DFT results

Formula; Space group; Theory; Density of states within about 0.2 eV of the Fermi energy [states/eV per atom]; Fermi velocity averaged over the Fermi surface [10⁵ m/s]; Spin polarisation near the Fermi level [%]; Largest local magnetic moment (spin contribution) [Bohr magnetons]
FePtPd₂; F4̄3m; PBEsol; 0.785; 3.017; -17.24; 3.171